First-principles data

At the transition-state theory on r2SCAN+rVV10 level, the reaction O-[C5H13O2Si]* + Hf(NMe2)4 → O-Hf(NMe2)3* + [C5H13O2Si]NMe2 (Hf(NMe2)4 = tetrakis(dimethylamido)hafnium) at a full inhibitor layer of trimethoxy(propyl)silane (bound by Si(nPr)(OMe)3 + H* → SiC5H13O2* + CH4O; 2.8 per nm²), less one molecule per cell, on amorphous SiO2 with 4.1 OH per nm² (1.45 nm² cell, gas at 10 Pa) (remark: not checked against measurements; an unconfirmed saddle; one patch of a glass that a learned potential made; the slab has a lower form; with estimated vibrations) shows a log10(net TOF / s⁻¹) at 150 °C, without competing reactions of -19.2, a log10(net TOF / s⁻¹) at 250 °C, without competing reactions of -16.4 and a log10(net TOF / s⁻¹) at 350 °C, without competing reactions of -14.4. At the transition-state theory on optB88-vdW//r2SCAN+rVV10 level, the reaction [C5H7O2]* + WCl5 → Cl* + [C5H7O2]WCl4 at a full inhibitor layer of acetylacetone (enol) (bound by Hacac + NH2* → C5H7O2* + NH3; 3.4 per nm²) on amorphous Si3N4 surface with 4.3 NH2 nm⁻² and 4.3 NH nm⁻² (1.16 nm² cell, gas at 10 Pa) (remark: not checked against measurements; a higher saddle may lie on the way; from a constrained structure, not a true saddle; its edge-sharing tetrahedra may be unusually reactive; one patch of a glass that a learned potential made; the slab has a lower form; with estimated vibrations) shows a log10(net TOF / s⁻¹) at 250 °C, without competing reactions of -26.7, a log10(net TOF / s⁻¹) at 400 °C, without competing reactions of -19.7 and a log10(net TOF / s⁻¹) at 550 °C, without competing reactions of -16.4.